According to r²SCAN+rVV10, the (110) intermetallic TaMnFeSn surface (F-43m, cubic) (6.4 Å film) has a surface energy of 1.71 J/m2.

According to r²SCAN+SOC, the (11-20) facet of vanadium hafnium tantalum carbide (VHf2TaC4) (R-3m, rhombohedral) (4.7 Å film) (remark: doubtful: it includes the strain energy of another functional's geometry) has a surface energy of 3.63 J/m2.

At the GGA-PBEsol level, the (110) facet of zirconium gold carbide (Zr3AuC) (Cmcm, orthorhombic) (6.5 Å film) shows a surface energy of 2.17 J/m2.

At the MACE-MPA-0 (machine-learned potential) level, the (100) surface of Mg8In3 (C2/m) (9.6 Å film) shows a surface energy of 0.63 J/m2.

According to GGA-PBEsol, the (001) facet of sodium ruthenium lead oxide (NaRuPb2O6) (P21/c, monoclinic) (8.1 Å film) (remark: doubtful: the cells may differ in a second way, such as a distortion that only some of them made, so their differences needn't come from the stated change) has a surface energy of 0.58 J/m2.

At the GGA-PBEsol level, the (010) ordered Mg0.25Zn0.75S0.25Se0.75 surface (Cm, monoclinic) (10.0 Å film) shows a surface energy of 0.42 J/m2.

At the r2SCAN meta-GGA level, the (010) facet of cesium bromide (CsBr3) (Pnma, orthorhombic) (16.4 Å film) shows a surface energy of 0.08 J/m2.

According to GGA-PBEsol, the (110) intermetallic Ru2AuAl3 surface (P4/mmm, tetragonal) (8.7 Å film) has a surface energy of 1.93 J/m2.

At the HSE06 hybrid DFT level, the (100) facet of vanadium germanide (V5Ge) (Cmmm, orthorhombic) (6.2 Å film) (remark: doubtful: it includes the strain energy of another functional's geometry) shows a surface energy of 2.77 J/m2.

At the r²SCAN+D3(BJ) level, the (001) perovskite CaNbO3 surface (5.5 Å film) (remark: doubtful: it includes the strain energy of another functional's geometry) shows a surface energy of 1.53 J/m2.

At the GGA-PBEsol level, the (010) surface of Mg3S2Se (Immm) (10.6 Å film) shows a surface energy of 0.45 J/m2.

According to PET-OMat-S (machine-learned potential), the (10-10) facet of yttrium zirconium phosphide (YZrP2) (R-3m, rhombohedral) (5.5 Å film) has a surface energy of 1.68 J/m2.

At the HISS level, the (11-20) Sc4InC2S surface (P-6m2, hexagonal) (5.0 Å film) (remark: doubtful: it includes the strain energy of another functional's geometry) shows a surface energy of 1.81 J/m2.

At the PBEsol+D3 level, the (110) Al2GeTe surface (I-42d, tetragonal) (14.8 Å film) (remark: doubtful: it includes the strain energy of another functional's geometry) shows a surface energy of 0.79 J/m2.

According to PBEsol+SOC, the (110) facet of vanadium oxide (VO2) (Cmcm, orthorhombic) (4.7 Å film) (remark: doubtful: it includes the strain energy of another functional's geometry) has a surface energy of 0.54 J/m2.

At the r2SCAN meta-GGA level, the (10-11) intermetallic PdAu2 surface (R-3m, rhombohedral) (8.6 Å film) shows a surface energy of 1.35 J/m2.